{"compound": "amorphous Ru36Al54O10 (a-Ru36Al54O10)", "system": "formed by rapid cooling of the melt", "method": "DFT (PBEsol)", "remark": "its elements have begun to separate, so it may depend on the cell's size; a learned potential made the glass", "O-to-closest-O separation (typ.) [Å]": 2.63, "typical nearest-neighbour distance from O to Ru [Å]": 3.34, "typical nearest-neighbour distance from O to Al [Å]": 1.82, "Ru-to-closest-Ru separation (typ.) [Å]": 2.70, "typical nearest-neighbour distance from Ru to Al [Å]": 2.45, "Al-to-closest-Al separation (typ.) [Å]": 2.64}